We ran DFT-r2SCAN on WMo2PtN in P4/mmm and found that its ⟨q_Bader⟩(W) is 1.06 e, its ⟨q_Bader⟩(Mo) is 0.95 e, its ⟨q_Bader⟩(Pt) is -1.27 e and its ⟨q_Bader⟩(N) is -1.70 e.
When tetragonal Ga2Pd9Zr in P4/mmm is calculated with DFT-r2SCAN, the ⟨q_Bader⟩(Zr) is 1.83 e, the ⟨q_Bader⟩(Pd) is -0.35 e and the ⟨q_Bader⟩(Ga) is 0.66 e.
When SrCaSn6 in P4/mmm is calculated with DFT-r2SCAN, the ⟨q_Bader⟩(Sr) is 1.28 e, the ⟨q_Bader⟩(Ca) is 1.33 e and the ⟨q_Bader⟩(Sn) is -0.44 e.
When tetragonal AuAg6Pt in P4/mmm is calculated with DFT-r2SCAN, the ⟨q_Bader⟩(Pt) is -0.48 e, the ⟨q_Bader⟩(Ag) is 0.14 e and the ⟨q_Bader⟩(Au) is -0.34 e.
When monoclinic Rb2MnSO4F3 in P21/c is calculated with r2SCAN+U, the ⟨q_Bader⟩(Rb) is 0.92 e, the ⟨q_Bader⟩(Mn) is 2.01 e, the ⟨q_Bader⟩(S) is 4.06 e, the ⟨q_Bader⟩(O) is -1.42 e and the ⟨q_Bader⟩(F) is -0.75 e.
When C8H20S2Si2 in P-1 is calculated with r2SCAN+rVV10, the ⟨q_Bader⟩(Si) is 2.91 e, the ⟨q_Bader⟩(C) is -0.81 e, the ⟨q_Bader⟩(H) is 0.04 e and the ⟨q_Bader⟩(S) is -0.03 e.
When SrCa2AgN in P4/mmm is calculated with r2SCAN+rVV10, the ⟨q_Bader⟩(Sr) is 1.29 e, the ⟨q_Bader⟩(Ca) is 1.32 e, the ⟨q_Bader⟩(Ag) is -1.86 e and the ⟨q_Bader⟩(N) is -2.06 e.
When Sc2Co3Si in R-3m is calculated with DFT-r2SCAN, the ⟨q_Bader⟩(Sc) is 1.49 e, the ⟨q_Bader⟩(Co) is -0.79 e and the ⟨q_Bader⟩(Si) is -0.62 e.
When Sc5Rh6In in Immm is calculated with DFT-r2SCAN, the ⟨q_Bader⟩(Sc) is 1.58 e, the ⟨q_Bader⟩(Rh) is -1.38 e and the ⟨q_Bader⟩(In) is 0.37 e.
When monoclinic Zr5O2 in C2/c is calculated with DFT-r2SCAN, the ⟨q_Bader⟩(Zr) is 0.60 e and the ⟨q_Bader⟩(O) is -1.49 e.
We ran r2SCAN+rVV10 on monoclinic Ba7B4Se13 in C2/c and found that its ⟨q_Bader⟩(Ba) is 1.47 e, its ⟨q_Bader⟩(B) is 0.89 e and its ⟨q_Bader⟩(Se) is -1.06 e.
When triclinic C9H24CoNP2S in P-1 is calculated with r2SCAN+rVV10, the ⟨q_Bader⟩(N) is -1.38 e, the ⟨q_Bader⟩(H) is 0.02 e, the ⟨q_Bader⟩(Co) is 0.75 e, the ⟨q_Bader⟩(C) is -0.43 e, the ⟨q_Bader⟩(P) is 1.88 e and the ⟨q_Bader⟩(S) is 0.16 e.
When C10H16CuIN4Se2 in C2/c is calculated with r2SCAN+rVV10, the ⟨q_Bader⟩(N) is -1.32 e, the ⟨q_Bader⟩(H) is 0.09 e, the ⟨q_Bader⟩(Cu) is 0.34 e, the ⟨q_Bader⟩(C) is 0.45 e, the ⟨q_Bader⟩(Se) is -0.16 e and the ⟨q_Bader⟩(I) is -0.61 e.
We ran r2SCAN+U on monoclinic SrFe3P4O14 in P21/c and found that its ⟨q_Bader⟩(Sr) is 1.72 e, its ⟨q_Bader⟩(Fe) is 1.55 e, its ⟨q_Bader⟩(P) is 3.88 e and its ⟨q_Bader⟩(O) is -1.56 e.
When TlAg2AlSe4 in I-4 is calculated with r2SCAN+rVV10, the ⟨q_Bader⟩(Tl) is 0.77 e, the ⟨q_Bader⟩(Ag) is 0.34 e, the ⟨q_Bader⟩(Al) is 2.21 e and the ⟨q_Bader⟩(Se) is -0.91 e.
When monoclinic Cu2KH3P2O8F2 in C2/m is calculated with r2SCAN+U, the ⟨q_Bader⟩(K) is 0.90 e, the ⟨q_Bader⟩(Cu) is 1.34 e, the ⟨q_Bader⟩(H) is 0.63 e, the ⟨q_Bader⟩(P) is 3.87 e, the ⟨q_Bader⟩(O) is -1.44 e and the ⟨q_Bader⟩(F) is -0.85 e.